Simulation summary

PBEsol gives Ba₂Sb (#225) a wavenumber of the lowest-lying optical phonon at the Brillouin zone centre (negative if imaginary) of 77.06 cm⁻¹ and an electron mean free path at room temperature of 4.824 nm.

PBEsol predicts that MoSi2-type Au₂Al (under biaxial strain of +2% in the (110) plane) has a cell volume per atom of 16.4 Å³ per atom.

HSE06 predicts that LuCuSi (#186) ((0001) biaxial strain, ε_∥ = +3%, ε_⊥ = 0) has a wavenumber of the lowest-lying optical phonon at the Brillouin zone centre (negative if imaginary) of 90.94 cm⁻¹.

PBEsol gives Ti₂TaNbCu₈ (#12) (under biaxial strain of -1% in the (010) plane) a N(E) within ~0.4 eV of E_F of 0.445 states/eV per atom, an energy relative to the unstrained structure of 3.139 meV per atom and a mean in-plane stress σ_∥ (positive = tensile) of -3.929 GPa.

r2SCAN+D3(BJ) gives TiPt₃S₃Se₅ (#6) a heat of formation of -0.67 eV per atom.

r²SCAN predicts that TlErTe₂ (#166) (remark: not the ground state; doubtful: the cell isn't fully relaxed) has a cell volume per atom of 34.4 Å³ per atom.

r2SCAN+D3(BJ) predicts that AgHS (#39) (under biaxial strain of -1.5% in the (100) plane) (remark: doubtful: it relaxed to a cell whose proportions differ from the given one's by over 8%) has a wavenumber of the lowest-lying optical phonon at the Brillouin zone centre (negative if imaginary) of 50.25 cm⁻¹.

PBEsol predicts that CdBe₄S₂Se₃ (#44) has a G_H of 41.92 GPa, a VRH-averaged elastic modulus E of 106.8 GPa, a Poisson's ratio (Hill) of 0.274, an aggregate compressional wave velocity V_P of 5.631 km s⁻¹ and a transverse elastic wave velocity in the polycrystal of 3.143 km s⁻¹.

r²SCAN predicts that potassium aurate (#63) (under biaxial strain of -0.75% in the (001) plane) has a wavenumber of the lowest-lying optical phonon at the Brillouin zone centre (negative if imaginary) of 79.40 cm⁻¹, a mean electronic dielectric constant ε_∞ of 3.521 and a directionally averaged long-wavelength refractive index of 1.877.

PET-MAD-S 1.6 (machine-learned potential) gives HfTi2Pt4As4 (I-42m) an elastic constant C44 of 51.10 GPa, a Poisson's ratio (Hill) of 0.368, an aggregate compressional wave velocity V_P of 4.176 km s⁻¹, a transverse elastic wave velocity in the polycrystal of 1.908 km s⁻¹ and a Debye temperature from elastic constants of 236.8 K.

HSE06 predicts that Al₄NPAs₂ (#111) (under biaxial strain of -1% in the (001) plane) has a wavenumber of the lowest-lying optical phonon at the Brillouin zone centre (negative if imaginary) of 114.1 cm⁻¹.

PET-OMAD-S (machine-learned potential) predicts that Ta4Au (Fmmm) (-2% biaxial strain in the (010) plane) (remark: without LO-TO splitting) has a highest Γ-point phonon frequency of 171 cm⁻¹.

WC gives Cs₂RbAsF₆ (#225) a cell volume per atom of 21.0 Å³ per atom.

LDA gives SnHg4Se4Te (I-4m2) a cell volume per atom of 30.8 Å³ per atom.

PBEsol predicts that CaGe₂Ir₂ (#139) has a ρ_0λ along c of 10.87 10⁻¹⁶ Ω m².

HSE06 gives Si₅Ge₃ (#8) an alloy formation energy referenced to the P63/mmc phases of silicon and germanium of 14.32 meV per atom.

In experiments on Ag2CO3 (P21/m), the band gap is 2.5 eV (monoclinic). Hartree-Fock gives Ag2CO3 (P21/m) a calculated E_gap of 10.24 eV.

GAM predicts that In3GaN2As2 (Cm) (-0.5% biaxial strain in the (010) plane) has a calculated E_gap of 0.00 eV.

r2SCAN+D3(BJ) gives Mg₂AlGa₃O₈ (#166) (remark: doubtful: it includes the strain energy of another functional's geometry) a heat of formation of -2.63 eV per atom.

HSE06 gives Rh₂MgIn (#123) a cell volume per atom of 15.5 Å³ per atom.

r2SCAN+SOC gives ZrWN (#74) a heat of formation of -0.71 eV per atom.

LDA gives Mg₃BeS₄ (#166) an electron band mass of 0.37 m_e.

rVV10 gives ScSb₃Se₄Te₂ (#8) a cell volume per atom of 29.8 Å³ per atom.

MACE-MPA-0 (machine-learned potential) gives CsGdO₂ (#194) a wavenumber of the lowest-lying optical phonon at the Brillouin zone centre (negative if imaginary) of 34.51 cm⁻¹.